DFT results

Crystal & Case & Functional & Remark & Minimum principal value of the onsite force-constant tensor Φii of the cobalt atom [eV/Å²] & on-site IFC of Co (intermediate axis) [eV/Å²] & Largest eigenvalue of the on-site force-constant matrix of Co [eV/Å²] \\
\hline
4H-SiC & cobalt on the carbon site, polytype 4H, site C(k), defect charge -1, Co off-site after relaxation, similar to interstitial + adjacent vacancy & hybrid DFT (HSE06) & from a small supercell, whose images affect the defect strongly & 21.8 & 23.3 & 25.4 \\